ordered Ge0.25Si0.75 (space group Pmc21) (sheared by +2.25% between the [001] and [100] axes) was studied in Tersoff (force field), where its total energy per atom referenced to zero strain equals 1.578 meV per atom and its tangential stress equals 1.084 GPa. Within PBE+D3(BJ), 3R-molybdenum disulphide (space group R3m) (ε_[0001] = +2%, uniaxial) is found to have a total energy per atom referenced to zero strain of 0.819 meV per atom and a uniaxial stress σ (positive in tension) of 0.961 GPa. Within PET-MAD-S 1.6 (machine-learned potential), ordered W0.5Mo0.5N (space group P3m1) (-4.5% equibiaxial strain in (0001), other strain components zero) is found to have a total energy per atom referenced to zero strain of 71.24 meV per atom and a mean biaxial stress (tension positive) of -24.05 GPa. Na2SiO3 (sodium metasilicate) (space group Cmc21) (+2% equibiaxial strain in (010), other strain components zero) was studied in PET-OMAD-S (machine-learned potential), where its total energy per atom referenced to zero strain equals 4.562 meV per atom and its mean biaxial stress (tension positive) equals 2.676 GPa. Within PET-MAD-S 1.6 (machine-learned potential), ordered Mg0.5Zn0.5O (space group R3m) ((0001) biaxial strain, ε = +1.6%) is found to have a total energy per atom referenced to zero strain of 5.149 meV per atom and a mean biaxial stress (tension positive) of 4.200 GPa. ordered Ga0.6Al0.4As0.4Sb0.6 (space group Imm2) (sheared by +1.8% between the [001] and [010] axes) was studied in PET-MAD-S 1.6+D3(BJ) (machine-learned potential), where its total energy per atom referenced to zero strain equals 1.178 meV per atom and its tangential stress equals 0.799 GPa. Within Stillinger-Weber (force field), Cd6S5Te (space group P3m1) (-2.25% biaxial strain in the (0001) plane) is found to have a total energy per atom referenced to zero strain of 11.27 meV per atom and a mean biaxial stress (tension positive) of -3.221 GPa. K2CO3 (space group P63/mmc) (-1.5% uniaxial strain along [0001]) was studied in DFT (PBE), where its total energy per atom referenced to zero strain equals 0.381 meV per atom and its uniaxial stress σ (positive in tension) equals -0.291 GPa.